DFT results

Within r²SCAN+rVV10, a surface Ti atom (bonded to 5 N, and to F of the adsorbate; 0.2 Å above the adsorbate-free surface's top heavy atom) beside the adsorbed product of the step WF6 → WF5* + F* on TiN(100) (clean surface) (at a coverage of 0.86/nm²) (remark: the program warned about the relaxation's electronic state; the product may have lower forms) is found to have a shortest bond length Ti-N of 2.10 Å, a longest bond length Ti-N of 2.30 Å and a bond length Ti-F (to the adsorbate) of 1.79 Å.